Simulation summary

low-density amorphous InGaZnO4 (5.24 g/cm³), O atom (neighbours Zn at 2.04 Å (which has 4 O), Zn at 2.09 Å (4 O), Zn at 2.09 Å (4 O), In at 2.18 Å (5 O); 2.44 Å from the defect) at interstitial H (charge 0; as H on metal; nearest metals Zn at 1.7 Å, In at 2.2 Å, Zn at 2.5 Å, Ga at 2.8 Å and In at 3.1 Å) by HSE06 on r2SCAN geometries (remark: a learned potential made the glass; the structure isn't a minimum in HSE06; this form is never the stable one in HSE06) -> s-orbital spin population in the atom's PAW sphere 0.006 electrons, on-site p spin magnetisation within the PAW radius 0.139 electrons
dried amorphous SiO2, with strained, exposed Si and 1.4 free OH per nm², C atom (bonded to H and 2 C; C-C 1.37 to 1.41 Å) of intact adsorbed pyrrole, coverage 0.69 per nm² by HSE06 ΔSCF on r2SCAN+rVV10 geometries (remark: its lab check passed, but had no case like this; one small patch, and a learned potential made the glass; the surface is metastable, as it has a lower form) -> carbon 1s ionisation energy referred to the adsorbate-free surface's vacuum level after calibration against a single measured line 291.46 eV